r2SCAN run on V₃W₃Al₂ [R32] finished: site moments (V) = 0.26 μB, site moments (W) = -0.04 μB
r²SCAN+U run on CrSiO2 [P2/c] finished: nearest neighbours (Si–O) = 1.91 Å, nearest neighbours (Cr–O) = 1.97 Å
r2SCAN run on Pt₆Cu₅B [Immm] finished: unscreened plasma energy of free electrons = 5.18 eV, least unscreened plasma energy over polarisations = 4.75 eV, plasmonic quality −ε1/ε2 at 633 nm = 0.22, sunlight absorbed by an opaque piece = 34 %, daylight through a 10 nm film = 21 %, width of hyperbolic range = 0.00 eV
r²SCAN+rVV10 run on Li₂ThI₆ [P3̄1c] finished: energy above hull = 0.0 meV/atom, cohesive energy = 3.43 eV/atom, density = 5.02 g/cm³, formation energy with spin-orbit coupling = -1.381 eV/atom
r2SCAN run on TbPtGa [Pnma] (remark: metallic, and in good metals electrons carry most of the heat) finished: bulk over shear modulus = 3.70, longitudinal sound speed = 3.73 km/s, transverse sound speed = 1.66 km/s, mean sound speed = 1.87 km/s, Debye temperature = 207 K, minimum lattice thermal conductivity = 0.54 W/(m K)
r2SCAN run on Ba₂MgAgAu [P4/nmm] finished: plasma frequency = 3.12 eV, rms Fermi velocity = 4.31 ×10⁵ m/s, resistivity times mean free path = 24.8 ×10⁻¹⁶ Ω m², lowest plasma frequency = 1.48 eV, highest plasma frequency = 3.67 eV, resistivity times mean free path along best axis = 18.2 ×10⁻¹⁶ Ω m²
r²SCAN+rVV10 run on Cs₃ThU₂Te₆ [C2/m] finished: magnetisation = 0.16 T, spin polarisation at Fermi level = 43 %
r2SCAN run on YPd₃B [P4mm] finished: mean Bader basin volume (Y) = 14.2 Å³, mean Bader basin volume (Pd) = 18.5 Å³, mean Bader basin volume (B) = 8.2 Å³
r2SCAN run on AgSbF₆ [P4₂/mcm] finished: mean electron mass = 0.54 m_e
r²SCAN+rVV10 run on C₁₅H₁₈ClNO₄S [P2₁] finished: volume = 10 Å³/atom
r2SCAN run on PuFe₂Si₂ [C2/m] finished: energy of formation = -0.4 eV/atom
r²SCAN+rVV10 run on ThPo₂Cl₂ [C2/m] finished: colour CIELAB (L*) = 64, colour CIELAB (a*) = 6, colour CIELAB (b*) = 7, colour CIELAB (C*) = 9